Simulation summary

At the r2SCAN+rVV10 level, a free-standing HfO2 slab (parent phase: polar orthorhombic Pca21, orientation: (001), cation layers: 6) (polar axis c, 1×2 cell, with 2 × (OH⁻ added on the positive face and H⁺ added on the negative face), doped with 1 Nb for Hf and 1 N for O per 52 Å² cell, dopants in the outermost cation layer at the polarization's negative face) (remark: not checked against measurements) shows a shortest distance from Nb to N of 4.69 Å and a mean change in the bond vectors far from the dopants of 0.01 Å.